Q: What does r2SCAN on HSE06 geometries give for La on the Hf site paired with Nb on the Hf site in monoclinic HfO<sub>2</sub> [P2<sub>1</sub>/c] (q = +1, S = 1/2, approximately C1 symmetry)?
A: The net spin on all the Hf atoms is -0.03 electrons, the net spin on all the La atoms is 0.02 electrons, the net spin on all the Nb atoms is 0.00 electrons and the net spin on all the O atoms is 1.00 electrons.